First-principles data

| Formula | System | Functional | Remark | Bader effective charge of hafnium in the ground state [e] | QTAIM charge of Hf in the presence of the core hole, including the hole's charge [e] |
|---|---|---|---|---|---|
| hydroxylated (1̄11) face of monoclinic-phase HfO₂ bearing 2.3 terminal and 2.3 bridging OH groups per square nanometer | surface Hf atom (bonded to 6 O, and to I of the adsorbate; 1.5 Å below the adsorbate-free surface's top heavy atom) beside reacted HI (split into I (on Hf) and H (on O)), at a coverage of 0.76/nm² | r²SCAN on r²SCAN+rVV10 geometries | other products may be lower | 2.60 | 2.65 |